## bulk solid Mn(C9H9S)(CO)3, molecular crystal, space group P21/m, Z = 2 in the primitive cell
rev-vdW-DF2 results
mean bond length ⟨d(Mn–C)⟩: 2.030 Å
shortest intermolecular carbon–hydrogen contact distance: 2.82 Å
shortest intermolecular oxygen–hydrogen contact distance: 2.58 Å
shortest intermolecular sulfur–hydrogen contact distance: 2.98 Å
shortest intermolecular manganese–oxygen contact distance: 4.22 Å